one-shot HSE06 on r²SCAN+rVV10 orbitals and geometries gives a substrate-free Hf0.5Zr0.5O2 film 6 cation layers thick, cut parallel to the (111) plane of the monoclinic P21/c crystal (Hf and Zr in alternate planes, bare, doped with 1 La for Hf and 1 interstitial H per 49 Å² cell, dopants in the outermost cation layer) (remark: not checked against measurements; the k-mesh can miss a band edge) an ionisation energy I for the face near the dopant sites of 6.93 eV, a VBM depth below the far-side vacuum level of 7.93 eV, a depth of the conduction band minimum below the vacuum level of the face near the dopants of 1.43 eV, an electron affinity χ on the far side of the film of 2.42 eV and a computed Eg (counting any surface states) of 5.50 eV. one-shot HSE06 on r²SCAN+rVV10 orbitals and geometries gives a substrate-free Hf0.5Zr0.5O2 film 6 cation layers thick, cut parallel to the (-111) plane of the monoclinic P21/c crystal (Hf and Zr in alternate planes, 2×1 cell, bare, doped with 1 Si for Hf per 88 Å² cell, dopants in the second cation layer) (remark: not checked against measurements; the k-mesh can miss a band edge) an ionisation energy I for the face near the dopant sites of 7.40 eV, a VBM depth below the far-side vacuum level of 7.59 eV, a depth of the conduction band minimum below the vacuum level of the face near the dopants of 2.34 eV, an electron affinity χ on the far side of the film of 2.52 eV and a computed Eg (counting any surface states) of 5.06 eV. r²SCAN+rVV10 predicts that a freestanding (100)-oriented nonpolar Pbcn ZrO2 thin film with a thickness of 6 cation layers (1 O replaced with 1 NH per face per 29 Å² surface unit cell, indices based on a 5.0 × 5.6 × 5.2 Å unit cell) (remark: the same calculation in HSE06 missed its lab check; the Pbcn crystal isn't quite a minimum; it may have no barrier to the lower form; sensitive to the arrangement of H; only metastable; the k-mesh can miss a band edge) has an ionization energy from the bulk VBM averaged over both surfaces of 6.71 eV. r²SCAN+rVV10 gives a substrate-free Hf0.5Zr0.5O2 film 8 cation layers thick, cut parallel to the (110) plane of the monoclinic P21/c crystal (alternating Hf and Zr planes, 1 × (2 N substituted for 3 O) per 38 Å² cell on each surface) (remark: not checked against measurements; the k-mesh can miss a band edge) an ionization energy (IE) on the side with the higher vacuum energy of 5.18 eV, an E_vac − E_VBM at the surface with the lower E_vac of 4.87 eV, an EA (higher-vacuum-level surface) of 2.12 eV, a depth of the conduction band minimum below the lower of the two surface vacuum levels of 1.81 eV and a computed Eg (counting any surface states) of 3.06 eV. one-shot HSE06 on r²SCAN+rVV10 orbitals and geometries predicts that a free-standing (001) slab of antipolar orthorhombic (Pbca) Hf0.5Zr0.5O2 with 6 cation layers (Miller indices w.r.t. a = 10.0, b = 5.2, c = 5.1 Å, alternating Hf/Zr planes, clean, 1 V_O and 2 Y_Hf per 53 Å², subsurface dopants (cation layer 2)) (remark: not checked against measurements; includes a lasting rearrangement of the host; the k-mesh can miss a band edge) has an ionisation energy I for the face near the dopant sites of 8.60 eV, a VBM depth below the far-side vacuum level of 7.49 eV, a depth of the conduction band minimum below the vacuum level of the face near the dopants of 3.84 eV, an electron affinity χ on the far side of the film of 2.72 eV and a computed Eg (counting any surface states) of 4.77 eV. one-shot HSE06 on r²SCAN+rVV10 orbitals and geometries predicts that a Pbcn SnO2 (001) slab model (α-PbO2 prototype, 4 cation layers, no substrate) (indices defined for lattice constants 4.7, 5.7, 5.2 Å, nothing adsorbed) (remark: this method missed its lab check; it may have no barrier to the lower form; only metastable; the k-mesh can miss a band edge) has an ionization energy from the bulk VBM averaged over both surfaces of 9.32 eV. one-shot HSE06 on r²SCAN+rVV10 orbitals and geometries predicts that a slab model of the tetragonal ZrO2 (101) surface (P42/nmc, free-standing, 6 cation layers) (indexed on a 3.6 × 3.6 × 5.2 Å cell, with 2 H2O taken up on each face, doped with 1 Al for Zr and 1 interstitial H per 45 Å² cell, dopants in the second cation layer) (remark: not checked against measurements; sensitive to the arrangement of H; the k-mesh can miss a band edge) has an ionisation energy I for the face near the dopant sites of 7.47 eV, a VBM depth below the far-side vacuum level of 7.56 eV, a depth of the conduction band minimum below the vacuum level of the face near the dopants of 1.67 eV, an electron affinity χ on the far side of the film of 1.76 eV and a computed Eg (counting any surface states) of 5.80 eV. one-shot HSE06 on r²SCAN+rVV10 orbitals and geometries predicts that anatase TiO2 (101) (bulk I41/amd, free-standing slab, 6 cation layers) (2×1 lateral cell (39 Å²), no adsorbates, 1 substitutional Si at Ti sites, dopants in the subsurface cation layer) (remark: not checked against measurements; the k-mesh can miss a band edge) has an ionisation energy I for the face near the dopant sites of 8.37 eV and a VBM depth below the far-side vacuum level of 8.38 eV. one-shot HSE06 on r²SCAN+rVV10 orbitals and geometries gives an unsupported 7-cation-layer slab model of the (0001) surface of α-Al2O3 (corundum, R-3c) (indexed on a 4.8 × 4.8 × 13.0 Å cell, 2×2 cell, bare, doped with 2 N for O and 1 O vacancy per 78 Å² cell, dopants in the second cation layer) (remark: not checked against measurements; includes a move of the O vacancy to the surface; the k-mesh can miss a band edge) an ionisation energy I for the face near the dopant sites of 6.92 eV, a VBM depth below the far-side vacuum level of 6.03 eV, a depth of the conduction band minimum below the vacuum level of the face near the dopants of 2.13 eV, an electron affinity χ on the far side of the film of 1.24 eV and a computed Eg (counting any surface states) of 4.79 eV. r²SCAN+rVV10 predicts that a free-standing (111) film of 6 cation layers cut from monoclinic (P21/c) ZrO2 (bare, doped with 1 Ge for Zr per 49 Å² cell, dopants in the middle layers) (remark: not checked against measurements; the k-mesh can miss a band edge) has an ionization energy (IE) on the side with the higher vacuum energy of 7.10 eV, an E_vac − E_VBM at the surface with the lower E_vac of 6.90 eV, an EA (higher-vacuum-level surface) of 3.18 eV, a depth of the conduction band minimum below the lower of the two surface vacuum levels of 2.97 eV and a computed Eg (counting any surface states) of 3.92 eV. one-shot HSE06 on r²SCAN+rVV10 orbitals and geometries gives a free-standing (111) film of 5 cation layers cut from cubic (fluorite, Fm-3m) CeO2 (with 2 × (O added as a peroxide) on each face per 51 Å² cell) (remark: not checked against measurements; the k-mesh can miss a band edge) an ionisation potential averaged over the two faces of 7.45 eV. one-shot HSE06 on r²SCAN+rVV10 orbitals and geometries gives a free-standing (10-10) film of 6 cation layers cut from wurtzite (P63mc) GaN (2×1 cell, bare) (remark: this method missed its lab check; the k-mesh can miss a band edge) an ionization energy from the bulk VBM averaged over both surfaces of 6.60 eV. one-shot HSE06 on r²SCAN+rVV10 orbitals and geometries predicts that a slab model of the orthorhombic Pca21 Hf0.5Zr0.5O2 (001) surface (free-standing, 6 cation layers) (polar axis c, Hf and Zr in alternate planes, 1×2 cell, with 2 × (OH⁻ added on the positive face and H⁺ added on the negative face), doped with 1 Ce for Hf per 53 Å² cell, dopants in the outermost cation layer at the polarization's negative face) (remark: not checked against measurements; sensitive to the arrangement of H; the k-mesh can miss a band edge) has an ionization potential (IP) on the positive-polarization side of 7.49 eV, an ionization energy (IE) at the face with negative polarization charge of 7.06 eV, an electron affinity of the positive polar surface of 2.85 eV, an EA (negative polar face) of 2.42 eV and a computed Eg (counting any surface states) of 4.64 eV. one-shot HSE06 on r²SCAN+rVV10 orbitals and geometries gives a substrate-free HfO2 film 6 cation layers thick, cut parallel to the (-111) plane of the monoclinic P21/c crystal (2×1 lateral cell (87 Å²), no adsorbates, 2 substitutional Y at Hf sites and 1 V_O, dopants in the subsurface cation layer) (remark: not checked against measurements; includes a move of the O vacancy to the surface; the k-mesh can miss a band edge) an ionisation energy I for the face near the dopant sites of 7.26 eV, a VBM depth below the far-side vacuum level of 7.60 eV, a depth of the conduction band minimum below the vacuum level of the face near the dopants of 1.82 eV, an electron affinity χ on the far side of the film of 2.16 eV and a computed Eg (counting any surface states) of 5.44 eV. r²SCAN+rVV10 gives a slab model of the orthorhombic Pca21 HfO2 (111) surface (free-standing, 10 cation layers) (polar axis along c, 4 H2O adsorbed on each surface and 1 H⁺ transferred from the positive to the negative surface per 45 Å² cell) (remark: not checked against measurements; some molecules are loosely bound and turn easily; sensitive to the arrangement of H; the k-mesh can miss a band edge) an ionization potential (IP) on the positive-polarization side of 6.16 eV and an ionization energy (IE) at the face with negative polarization charge of 4.83 eV. r²SCAN+rVV10 predicts that a free-standing (001) film of 6 cation layers cut from monoclinic (P21/c) ZrO2 (2×1 cell, bare, doped with 2 La for Zr and 1 O vacancy per 54 Å² cell, dopants in the middle layers) (remark: not checked against measurements; the doped film is only metastable; the k-mesh can miss a band edge) has an ionization energy (IE) on the side with the higher vacuum energy of 8.14 eV, an E_vac − E_VBM at the surface with the lower E_vac of 7.77 eV, an EA (higher-vacuum-level surface) of 4.18 eV, a depth of the conduction band minimum below the lower of the two surface vacuum levels of 3.81 eV and a computed Eg (counting any surface states) of 3.96 eV. one-shot HSE06 on r²SCAN+rVV10 orbitals and geometries gives a substrate-free HfO2 film 6 cation layers thick, cut parallel to the (001) plane of the monoclinic P21/c crystal (2×1 cell, bare, 2 In on Hf sites and 1 O vacancy per 53 Å² cell, dopants in the outermost cation layer) (remark: not checked against measurements; the k-mesh can miss a band edge) an ionisation energy I for the face near the dopant sites of 8.10 eV, a VBM depth below the far-side vacuum level of 8.17 eV, a depth of the conduction band minimum below the vacuum level of the face near the dopants of 4.02 eV, an electron affinity χ on the far side of the film of 4.09 eV and a computed Eg (counting any surface states) of 4.08 eV. r²SCAN+rVV10 gives a Pbcn TiO2 (100) slab model (α-PbO2 prototype, 6 cation layers, no substrate) (indexed in a 4.5 × 5.5 × 4.9 Å basis, double-sided H2O adsorption, 1 per side per 27 Å² cell) (remark: not checked against measurements; sensitive to the arrangement of H; the k-mesh can miss a band edge) an ionisation potential averaged over the two faces of 7.39 eV, a mean electron affinity of the two faces of 4.32 eV and a computed Eg (counting any surface states) of 3.07 eV. r²SCAN+rVV10 predicts that a freestanding Ga2O3 membrane with (100) faces and 6 cation layers, taken from the β polymorph (C2/m) (indexed on a 12.2 × 3.0 × 5.8 Å cell, 2×1 cell, bare, 2 Zn for Ga and 1 O vacancy per 35 Å² cell, dopants in the second cation layer) (remark: not checked against measurements; the k-mesh can miss a band edge) has an ionisation energy I for the face near the dopant sites of 7.13 eV, a VBM depth below the far-side vacuum level of 7.22 eV, a depth of the conduction band minimum below the vacuum level of the face near the dopants of 4.59 eV, an electron affinity χ on the far side of the film of 4.68 eV and a computed Eg (counting any surface states) of 2.54 eV. r²SCAN+rVV10 predicts that a free-standing (100) film of 8 cation layers cut from rock salt (Fm-3m) ZnO (2×2 cell, with 2 H2O taken up on each face per 36 Å² cell) (remark: not checked against measurements; sensitive to the arrangement of H; the k-mesh can miss a band edge) has an ionisation potential averaged over the two faces of 5.19 eV, a mean electron affinity of the two faces of 3.54 eV and a computed Eg (counting any surface states) of 1.65 eV. r²SCAN+rVV10 predicts that a substrate-free ZrO2 film 6 cation layers thick, cut parallel to the (111) plane of the monoclinic P21/c crystal (clean surfaces, 2 Y substituting for Zr and 1 O vacancy per 49 Å² cell, dopants in the subsurface (second) cation layer) (remark: not checked against measurements; the k-mesh can miss a band edge) has an ionisation energy I for the face near the dopant sites of 6.37 eV, a VBM depth below the far-side vacuum level of 7.11 eV, a depth of the conduction band minimum below the vacuum level of the face near the dopants of 2.60 eV, an electron affinity χ on the far side of the film of 3.34 eV and a computed Eg (counting any surface states) of 3.76 eV. r²SCAN+rVV10 predicts that a substrate-free Hf0.5Zr0.5O2 film 6 cation layers thick, cut parallel to the (-111) plane of the monoclinic P21/c crystal (Hf and Zr in alternate planes, with 2 H2O taken up on each face, doped with 1 Ti for Hf per 44 Å² cell, dopants in the middle layers) (remark: not checked against measurements; sensitive to the arrangement of H; the k-mesh can miss a band edge) has an ionisation energy at the face with the higher vacuum level before doping of 6.61 eV, an ionization energy of the face with the lower pre-doping vacuum level of 6.46 eV, a χ at the face whose vacuum level was higher before doping of 3.21 eV, a χ at the face whose vacuum level was lower before doping of 3.07 eV and a computed Eg (counting any surface states) of 3.39 eV. one-shot HSE06 on r²SCAN+rVV10 orbitals and geometries gives an unsupported 4-cation-layer slab model of the (11-20) surface of α-Ga2O3 (corundum, R-3c) (indices defined for lattice constants 5.0, 5.0, 13.4 Å, nothing adsorbed) (remark: this method missed its lab check; the k-mesh can miss a band edge) an ionization energy from the bulk VBM averaged over both surfaces of 9.12 eV. one-shot HSE06 on r²SCAN+rVV10 orbitals and geometries gives a Pbcn GeO2 (001) slab model (α-PbO2 prototype, 6 cation layers, no substrate) (2×1 slab with HF adsorbed on both sides, 2 per 46 Å² on each, indexed to a 4.3 × 5.3 × 4.8 Å cell) (remark: this method missed its lab check; sensitive to the arrangement of H; the k-mesh can miss a band edge) an ionization energy from the bulk VBM averaged over both surfaces of 9.46 eV.